Calculated properties

r²SCAN+rVV10 predicts that Sn₃GeO₄ (space group Cm) has a cell volume per atom of 16.8 Å³/atom.